Formula, Symmetry, System, Method, Remark, Result
Al6AsP2Sb3, Cm, uniaxially strained by -0.8% along [001], PBE+D3(BJ), doubtful: it includes the strain energy of another functional's geometry, energy relative to the unstrained cell -0.761 meV/atom
Cs2SnI6 double perovskite, -, "ε = +2% along [001], all other strain components zero", LDA, -, "energy relative to the unstrained cell 1.029 meV/atom; uniaxial stress, positive in tension 0.420 GPa"